Simulation summary

* FeGa3 in P42/mnm: PBEsol+DMFT maximum long-time d-shell magnetic moment in the paramagnetic phase 0.000 Bohr magnetons, maximum instantaneous local moment of a d shell 1.639 Bohr magnetons
* ordered Ta$_{0.5}$Nb$_{0.5}$Co$_2$Ga in P4/mmm: PBEsol+DMFT maximum long-time d-shell magnetic moment in the paramagnetic phase 0.506 Bohr magnetons, maximum instantaneous local moment of a d shell 1.694 Bohr magnetons, quasiparticle mass enhancement factor m*/m$_b$ 1.906
* K$_2$CoV$_2$O$_7$ in P-42$_1$m, point defect N$_{O}$ (next to 2 V), sublattice concentration 1/14: PBEsol+DMFT maximum long-time d-shell magnetic moment in the paramagnetic phase 3.734 Bohr magnetons, maximum instantaneous local moment of a d shell 3.772 Bohr magnetons
* Co3Cu in P4/mmm, neutral Cu vacancy, 32-atom cell: PBEsol+DMFT maximum long-time d-shell magnetic moment in the paramagnetic phase 0.940 Bohr magnetons, maximum instantaneous local moment of a d shell 1.656 Bohr magnetons
* Zr$_3$Pd$_2$In in P4/mmm, (110) facet, 4.4-Å-thick slab: PBEsol+DMFT maximum long-time d-shell magnetic moment in the paramagnetic phase 0.013 Bohr magnetons, maximum instantaneous local moment of a d shell 0.818 Bohr magnetons, quasiparticle mass enhancement factor m*/m$_b$ 1.004
* FeIr$_6$Ga$_5$ in C2/m: PBEsol+DMFT maximum long-time d-shell magnetic moment in the paramagnetic phase 2.824 Bohr magnetons, maximum instantaneous local moment of a d shell 2.958 Bohr magnetons
* Ti6Ga2C in Fm-3m: PBEsol+DMFT maximum long-time d-shell magnetic moment in the paramagnetic phase 0.271 Bohr magnetons, maximum instantaneous local moment of a d shell 1.631 Bohr magnetons, quasiparticle mass enhancement factor m*/m$_b$ 1.240
* Ta$_4$Mo in R-3m, (0001) facet, 14.1-Å-thick slab: PBEsol+DMFT maximum long-time d-shell magnetic moment in the paramagnetic phase 0.068 Bohr magnetons, maximum instantaneous local moment of a d shell 1.759 Bohr magnetons, quasiparticle mass enhancement factor m*/m$_b$ 1.013
* RuCo$_5$Cu$_2$ in P-6m2: PBEsol+DMFT maximum long-time d-shell magnetic moment in the paramagnetic phase 0.797 Bohr magnetons, maximum instantaneous local moment of a d shell 1.613 Bohr magnetons
* Cs$_2$NaTiF$_6$ in Fm-3m, point defect Ti$_{i}^{0}$, calculated in a cell of 30 atoms: PBEsol+DMFT maximum long-time d-shell magnetic moment in the paramagnetic phase 0.977 Bohr magnetons, maximum instantaneous local moment of a d shell 1.542 Bohr magnetons
* HfNb2VN4 in P3m1, (11-20) surface, 5.9 Å film: PBEsol+DMFT maximum long-time d-shell magnetic moment in the paramagnetic phase 1.634 Bohr magnetons, maximum instantaneous local moment of a d shell 2.337 Bohr magnetons
* Mn$_7$AsP$_3$ in P-6m2: PBEsol+DMFT maximum long-time d-shell magnetic moment in the paramagnetic phase 3.723 Bohr magnetons, maximum instantaneous local moment of a d shell 3.850 Bohr magnetons